crystal, case, functional, remark, "O 1s chemical shift in binding energy, referenced to the average of all O sites in the defect-free film [eV]"
amorphous InGaZnO₄ with a low mass density of 5.24 g cm⁻³, "O atom (neighbours Ga at 1.86 Å (which has 4 O), In at 2.19 Å (5 O), In at 2.33 Å (5 O), In at 2.36 Å (5 O)), melt-quench model no. 5, without defects", r²SCAN ΔSCF, not checked against measurements; a learned potential made the glass, -0.09